Simulation summary

ZrSn2S4Se2 (C2/m), sheet, 1 layer by DFT-LDA → calculated smallest valence-to-conduction band gap at the same k-point 1.003 eV